Computed values

* methylated amorphous SiO2 (a model of SiOCH), with 2.8 Si-CH3 and 1.4 OH per nm², reaction O-[C3H9Si]* + Ru(acac)2(CO)2 → O-Ru(acac)(CO)2* + [C3H9Si]acac (Ru(acac)2(CO)2 = bis(acetylacetonato)dicarbonylruthenium) at a full inhibitor layer of (dimethylamino)trimethylsilane (bound by SiMe3(NMe2) + H* → SiC3H9* + C2H7N; 0.7 per nm²), 1.45 nm² cell, gas at 10 Pa: transition-state theory on HSE06-D3(BJ)//r2SCAN+rVV10 (remark: not checked against measurements; one patch of a glass that a learned potential made; the slab may have a lower form; with estimated vibrations) log10 of the forward rate constant from the adsorbed state (s⁻¹) at 250 °C -23.2
* a-Si3N4 with 4.3 NH2/nm² and 4.3 NH/nm², reaction [C6H5S]* + HfCl4 → Cl* + [C6H5S]HfCl3 at a full inhibitor layer of benzenethiol (bound by PhSH + NH2* → C6H5S* + NH3; 3.4 per nm²), A = 1.16 nm², P = 10 Pa: transition-state theory on optB88-vdW//r2SCAN+rVV10 (remark: not checked against measurements; its edge-sharing tetrahedra may be unusually reactive; one patch of a glass that a learned potential made; the slab has a lower form; with estimated vibrations) log10 of the forward rate constant from the adsorbed state (s⁻¹) at 250 °C -8.6